DFT results

At the PBE0 level, triclinic AlGa₄NP₄ (P1) (remark: doubtful: it includes the strain energy of another functional's geometry) shows an E_mix (ref. Al₅NP₄ and Ga₅NP₄, both I4̄) of -7.505 meV atom⁻¹.